Calculated properties

With DFT (LDA), we obtain for TaWS2Se2 in P3m1 (+1% biaxial strain in the (0001) plane) a computed bandgap of 0.00 eV.
With hybrid DFT (HSE06), we obtain for LiSnBr3 in P21/m (+3.38% shear strain between [100] and [010]) a computed lowest direct bandgap of 3.531 eV.